Compound, Functional, Remark, Activation enthalpy at 298 K relative to the separated reactants on the triplet surface [kJ mol⁻¹]
oxidative addition reaction CuCl + HCl → CuHCl2 in the gas phase, PBE0-D3(BJ)//ωB97X-D3(BJ), the same calculation in ωB97M-V missed its lab check on activation energies, 213.2